{"formula": "reaction CoCp(CO)2* → CoCp(CO)* + CO* on Si-terminated CoSi2(111) precovered with 16.1 Si per nm²", "case": "supercell area of 1.49 nm²", "xc": "harmonic transition-state theory on r2SCAN+rVV10//rev-vdW-DF2", "remark": "the same calculation in rev-vdW-DF2 missed its lab check on clean surfaces' barriers; may be too fast, as any rise to the separated fragments isn't counted", "log10(k_f/s⁻¹) at 200 °C": 3.5, "log10(k_f/s⁻¹) at 300 °C": 5.3, "log10(k_f/s⁻¹) at 400 °C": 6.5, "log10 of the fraction of gas-phase collisions with the surface that lead to reaction at 300 °C": -3.5}
{"formula": "GaAs (F-43m) with Tl replacing 3.12% of the Ga atoms (6.9×10²⁰ cm⁻³)", "case": "periodic dopants in charge state q = 0, undoped lattice parameters from r2SCAN, w/o SOC", "xc": "TASK on r2SCAN geometries", "remark": "not checked against measurements", "dopant-induced VB edge shift (host-core reference) [eV]": 0.038, "fraction of spectral weight preserved at the valence band edge [%]": 98, "Tl-projected weight of the valence-band edge [%]": 1.6, "doping-induced conduction band edge shift (aligned at the host cores) [eV]": -0.027, "CBM spectral weight [%]": 99, "proportion of the CBM wavefunction residing on Tl [%]": 3.5}
{"formula": "CH3 on Al3Ti(110) with Al termination and an I precoverage of 6.4 per nm²", "case": "supercell area of 1.4 nm²", "xc": "optB88-vdW//rev-vdW-DF2", "remark": "the same calculation in rev-vdW-DF2 missed its lab check on clean surfaces; an adsorbed state may be short-lived; the layer has a lower arrangement that the search missed", "adsorption energy ΔE_ads (exothermic negative) [eV]": -1.15}
{"formula": "hydroxylated bixbyite In2O3(111), with 3.4 bridging OH per nm²", "case": "surface In atom (bonded to 5 O; 1.5 Å below the adsorbate-free surface's top heavy atom) beside the adsorbed product of the step O-H* + GaMe3 → O-GaMe2* + CH4, coverage 0.56 per nm²", "xc": "PBEsol ΔSCF on r2SCAN+rVV10 geometries", "remark": "its lab check passed, but had no case like this; the product may have lower forms", "XPS chemical shift of In 3d5/2 from the substrate component [eV]": 0.49}
{"formula": "amorphous indium-gallium oxide (2:1 In:Ga)", "case": "In atom (bonded to 6 O; 3.42 Å from the defect) at interstitial H (charge -1; as a hydroxyl; nearest metals In at 2.5 Å, Ga at 2.6 Å, In at 2.6 Å, In at 2.7 Å and In at 3.3 Å)", "xc": "DFT-r2SCAN", "remark": "not checked against measurements; a learned potential made the glass; metals trap two of the electrons, and in HSE06 such forms are almost never as stable as charge +1; without the cell's charged background, about 0.2 eV higher per unit of positive charge; with the core hole its sign may differ", "initial-state chemical shift of the In 1s binding energy from its mean in the defect-free film [eV]": -0.39, "initial-state ΔBE(In 1s) vs. the same atom without the defect [eV]": -0.03}
{"formula": "reactant complex of the gas-phase oxidative addition Ru(Me-amd)2(CO) + HI → RuH(Me-amd)2I(CO)", "case": "singlet; Me-amd: N,N'-dimethylacetamidinate", "xc": "ωB97M-V//ωB97X-D3(BJ)", "remark": "not checked against measurements", "enthalpy relative to the separated reactants at 298 K [kJ mol⁻¹]": -52.1}
{"formula": "PtAl2 (platinum dialuminide)", "sg": "Fm-3m, no. 225", "case": "B bound to the Al vacancy", "xc": "PBEsol on rescaled r2SCAN geometries", "remark": "not checked against measurements; the lowest interstitial has a host atom off its site, which may take a high barrier to reach; in the undisturbed crystal it would dissolve less, bind to vacancies much more strongly and perhaps move faster", "log₁₀ c_v for 50% B trapping at 100 °C (c_v in vacancies per host atom)": -14.0, "log₁₀ c_v for 50% B trapping at 400 °C (c_v in vacancies per host atom)": -8.0, "log₁₀ c_v for 50% B trapping at 800 °C (c_v in vacancies per host atom)": -5.1}
{"formula": "the reaction AlI3* → AlI2* + I* on Al-terminated γ-TiAl(110) precovered with 8.8 CH3 per nm²", "case": "1.37 nm² cell", "xc": "rev-vdW-DF2", "remark": "this method missed its lab check on clean surfaces' barriers; the layer has a lower arrangement that the search missed; the barrier may be too high, as the path starts above the reactants' lowest state; the saddle has no imaginary mode on a rigid slab; the surface itself rearranges; the search may have missed a lower arrangement of the layer; may include a further rebuilding of the surface; the layer is metastable; the clean surface's value is doubtful", "ΔΔE_TS (covered − clean, each vs. gas phase) [eV]": 2.00}
{"formula": "bare m-ZrO2(-111) surface", "case": "C atom (in C3H7O; bonded to 3 H and C; one of 2 alike) of reacted Ti(OiPr)4 (split into C9H21O3Ti (on O and Zr) and C3H7O (on Zr)), areal coverage of 0.56 per square nanometer", "xc": "HSE06 ΔSCF on r2SCAN+rVV10 geometries", "remark": "its lab check passed, but had no case like this; other products may be lower", "C 1s core ionization energy (relative to the vacuum level of the surface with no adsorbate, calibrated using one experimental peak) [eV]": 289.44}
{"formula": "the gas-phase dissociative electron attachment e⁻ + ScCp2H → ScCpH + Cp⁻", "xc": "PBE0-D3(BJ)//ωB97X-D3(BJ)", "remark": "not checked against measurements", "thermochemical threshold at 0 K [eV]": 2.61}
{"formula": "dissociation of adsorbed Rh(CH2CHCH2)(CO)2 into adsorbed Rh(CH2CHCH)(CO)2 and H on CH3CH(CH2)CH3-precovered Al/Rh-terminated RhAl(110) (2.0 CH3CH(CH2)CH3/nm²)", "case": "supercell area of 1.01 nm²", "xc": "harmonic transition-state theory on RPBE//rev-vdW-DF2", "remark": "the layer rearranges into a higher form than its reference, and a lower one may exist; the barrier may be too high, as the path starts above the reactants' lowest state; may be too fast, as any rise to the separated fragments isn't counted", "log10(k_f/s⁻¹) at 200 °C": 4.7, "log10(k_f/s⁻¹) at 300 °C": 6.3, "log10(k_f/s⁻¹) at 400 °C": 7.4}
{"formula": "Al(CH3)3Cl adsorbed on Al/Cu-terminated θ-CuAl2(101)", "xc": "r2SCAN+rVV10//rev-vdW-DF2", "remark": "the same calculation in rev-vdW-DF2 missed its lab check", "ΔE_f [Al(s), CH4(g), HCl(g), H2(g) reference] [eV]": -0.14}